* Pt₆GeGa₂ in P6̄: DFT (r2SCAN) mass density 16.54 g/cm³, ⟨dNN⟩ 2.491 Å, lattice parameter a 6.596 Å, c lattice constant 3.685 Å, mean interatomic distance between gallium and its 9 nearest neighbouring atoms 2.594 Å
* ScAl3O6 in R3: DFT (PBEsol) mass density 3.992 g/cm³, ⟨dNN⟩ 1.887 Å, lattice parameter a 4.918 Å, c lattice constant 13.22 Å, mean interatomic distance between scandium and its 6 nearest neighbouring atoms 2.103 Å, mean interatomic distance between aluminum and its 6 nearest neighbouring atoms 1.930 Å
* Al7InN8 in P3m1: DFT (r2SCAN) mass density 3.933 g/cm³, ⟨dNN⟩ 1.900 Å, lattice parameter a 6.318 Å, c lattice constant 5.078 Å, mean interatomic distance between indium and its 4 nearest neighbouring atoms 2.103 Å, mean interatomic distance between aluminum and its 4 nearest neighbouring atoms 1.902 Å
* PtCuTeS in I4̄m2: DFT (r2SCAN) mass density 9.505 g/cm³, ⟨dNN⟩ 2.500 Å, lattice parameter a 5.295 Å, c lattice constant 10.43 Å, mean interatomic distance between tellurium and its 6 nearest neighbouring atoms 2.690 Å, mean interatomic distance between sulfur and its 6 nearest neighbouring atoms 2.584 Å
* InAl₂Ga₃N₆ in Pm: DFT (PBE) mass density 5.317 g/cm³, ⟨dNN⟩ 1.941 Å, lattice parameter a 5.618 Å, unit-cell edge length b 3.236 Å, c lattice constant 7.937 Å, conventional-cell β 90.05 degrees
* RbGaO2 in I41/amd: DFT (PBEsol) mass density 4.270 g/cm³, ⟨dNN⟩ 2.221 Å, mean interatomic distance between gallium and its 4 nearest neighbouring atoms 1.808 Å
* HfMn₂ in P6₃/mmc: DFT (PBEsol) mass density 11.81 g/cm³, ⟨dNN⟩ 2.532 Å, lattice parameter a 4.830 Å, c lattice constant 8.024 Å, mean interatomic distance between hafnium and its 16 nearest neighbouring atoms 2.877 Å; vs lab value: a = 5.007, c = 8.237 Å (MgZn2 type (C14))
* InGaTe₅ in I4̄: DFT (PBEsol) mass density 6.159 g/cm³, ⟨dNN⟩ 2.737 Å, lattice parameter a 7.924 Å, c lattice constant 7.063 Å, mean interatomic distance between gallium and its 4 nearest neighbouring atoms 2.666 Å, mean interatomic distance between indium and its 4 nearest neighbouring atoms 2.814 Å
* KNaCu2Mo2N4 in P-42m: DFT (PBE) mass density 4.526 g/cm³, ⟨dNN⟩ 2.186 Å, mean interatomic distance between potassium and its 6 nearest neighbouring atoms 2.855 Å, mean interatomic distance between sodium and its 6 nearest neighbouring atoms 2.840 Å
* ordered HgTe₀.₇₅Se₀.₂₅ in P4̄3m: DFT (PBEsol) mass density 7.910 g/cm³, ⟨dNN⟩ 2.741 Å, lattice parameter a 6.426 Å, mean interatomic distance between tellurium and its 4 nearest neighbouring atoms 2.812 Å, mean interatomic distance between selenium and its 4 nearest neighbouring atoms 2.698 Å
* ordered Hf₀.₅Zr₂.₅N₄ in R3̄m: DFT (PBEsol) mass density 6.649 g/cm³, ⟨dNN⟩ 2.120 Å, lattice parameter a 6.421 Å, c lattice constant 15.67 Å, mean interatomic distance between hafnium and its 4 nearest neighbouring atoms 2.183 Å, mean interatomic distance between zirconium and its 4 nearest neighbouring atoms 2.156 Å
* SnZn2O3 in Cm: DFT (PBE) mass density 5.639 g/cm³, ⟨dNN⟩ 2.035 Å, lattice parameter a 13.04 Å, unit-cell edge length b 3.350 Å, c lattice constant 8.437 Å, conventional-cell β 108.1 degrees
* ordered Si₀.₅Sn₀.₁₂₅Ge₀.₃₇₅ in P4̄3m: DFT (PBE) mass density 3.989 g/cm³, ⟨dNN⟩ 2.462 Å, lattice parameter a 5.717 Å, mean interatomic distance between tin and its 4 nearest neighbouring atoms 2.562 Å, mean interatomic distance between germanium and its 4 nearest neighbouring atoms 2.448 Å
* ordered CuHf₁.₅Zr₀.₅ in Cm: DFT (PBEsol) mass density 11.36 g/cm³, ⟨dNN⟩ 2.616 Å, lattice parameter a 10.40 Å, unit-cell edge length b 3.189 Å, c lattice constant 7.987 Å, conventional-cell β 123.7 degrees
* CuAu-ordered Al₀.₅Ga₀.₅As: DFT (PBE) mass density 4.328 g/cm³, ⟨dNN⟩ 2.483 Å, mean interatomic distance between aluminum and its 4 nearest neighbouring atoms 2.480 Å, mean interatomic distance between gallium and its 4 nearest neighbouring atoms 2.491 Å
* Ti₂Ni₂GePt in Pmn2₁: DFT (PBE) mass density 9.111 g/cm³, ⟨dNN⟩ 2.481 Å, lattice parameter a 3.595 Å, unit-cell edge length b 6.597 Å, c lattice constant 7.391 Å, mean interatomic distance between platinum and its 9 nearest neighbouring atoms 2.603 Å
* Cs₂KScV₂O₈ in P3m1: DFT (PBE) mass density 3.840 g/cm³, ⟨dNN⟩ 2.036 Å, lattice parameter a 5.926 Å, c lattice constant 8.244 Å, mean interatomic distance between cesium and its 7 nearest neighbouring atoms 3.218 Å, mean interatomic distance between potassium and its 7 nearest neighbouring atoms 3.012 Å
* ScInSi2O7 in C2: DFT (PBE) mass density 4.078 g/cm³, ⟨dNN⟩ 1.729 Å, lattice parameter a 6.649 Å, unit-cell edge length b 8.672 Å, c lattice constant 4.751 Å, conventional-cell β 102.9 degrees
* ordered Al₁.₅Ga₀.₅O₃ in R3: DFT (PBEsol) mass density 4.631 g/cm³, ⟨dNN⟩ 1.873 Å, lattice parameter a 4.832 Å, c lattice constant 13.12 Å, mean interatomic distance between aluminum and its 6 nearest neighbouring atoms 1.921 Å
* TiNbO₄ in P4̄2₁m: DFT (PBEsol) mass density 5.125 g/cm³, ⟨dNN⟩ 1.986 Å, lattice parameter a 4.720 Å, c lattice constant 5.956 Å, mean interatomic distance between niobium and its 6 nearest neighbouring atoms 2.006 Å
* LaLuAl2O6 in Imm2: DFT (PBEsol) mass density 7.399 g/cm³, ⟨dNN⟩ 1.973 Å, lattice parameter a 5.282 Å, unit-cell edge length b 7.455 Å, c lattice constant 5.287 Å, mean interatomic distance between lanthanum and its 12 nearest neighbouring atoms 2.659 Å
* Ti2Nb2Co3Ru in Fmmm: DFT (PBEsol) mass density 8.396 g/cm³, ⟨dNN⟩ 2.615 Å, lattice parameter a 6.051 Å, unit-cell edge length b 8.535 Å, c lattice constant 8.570 Å, mean interatomic distance between ruthenium and its 8 nearest neighbouring atoms 2.619 Å
* InGaAl₂Se₆ in R3: DFT (PBEsol) mass density 5.439 g/cm³, ⟨dNN⟩ 2.543 Å, lattice parameter a 6.540 Å, c lattice constant 17.61 Å, mean interatomic distance between indium and its 6 nearest neighbouring atoms 2.737 Å, mean interatomic distance between gallium and its 6 nearest neighbouring atoms 2.595 Å
* SnCSi₂₂ in Amm2: DFT (r2SCAN) mass density 2.645 g/cm³, ⟨dNN⟩ 2.260 Å, lattice parameter a 11.47 Å, unit-cell edge length b 7.653 Å, c lattice constant 10.71 Å, mean interatomic distance between tin and its 4 nearest neighbouring atoms 2.536 Å